First-principles data

C15 CaAl2 was studied in GGA-PBE, where its mass density equals 2.43 g/cm³, its signed distance to the hull of all other phases (positive above) equals -31 meV/atom, its cohesive energy equals 3.25 eV atom⁻¹ and its electronic DOS g(E_F) equals 0.45 per eV per atom. Experimentally, it has a density of 2.405 g/cm³ (X-ray density).